monolayer MoSe2 on Ag(110)
functional: r²SCAN+rVV10
E_vac(with sheet) − E_vac(without sheet): 0.061 eV

monoclinic Ca3B2S6 [C2/c, #15], p-type conduction
functional: r²SCAN+SOC
thermopower at room temperature for a doping level of 1e+21 cm⁻³: 62 μV K⁻¹

orthorhombic Pt2Co2V [Cmcm, #63]
functional: r²SCAN+SOC
magnetic anisotropy ΔE: 1.1 meV per magnetic atom

tetragonal Bi5SnY8 [I-4, #82]
functional: DFT (r2SCAN)
Curie point T_c: 459 K

Sc4Ni2RhAu [R-3m]
functional: DFT (r2SCAN)
EFG tensor eigenvalue V_zz for Au: -1.50 ×10²¹ V/m²
η of the EFG at Au: 0.00
magnitude of e²qQ/h at the Au site: 19.8 MHz
highest nuclear quadrupole resonance frequency of gold: 9.92 MHz

monoclinic Pt4Co3Fe2 [C2/m, #12]
functional: r²SCAN+SOC
m_orb(Fe) for M ∥ [3 0 −1]: 0.071 μB
orbital moment μ_L of Fe for b-axis magnetisation: 0.077 μB

monoclinic Y4CSe [P2/m, #10]
functional: DFT (r2SCAN)
EFG tensor eigenvalue V_zz for C: -0.41 ×10²¹ V/m²
η of the EFG at C: 0.56
EFG tensor eigenvalue V_zz for Se: -3.11 ×10²¹ V/m²
η of the EFG at Se: 0.89

orthorhombic ordered Sn0.5Ge0.5O2 [Cmmm, #65], chlorine-on-oxygen substitution, site 4i at 0 0.32 0, in the growth that favours it most
functional: r²SCAN with HSE06 band edges
remark: further charges may be stable
formation energy ΔE_f with the Fermi level at the center of the bandgap: 1.32 eV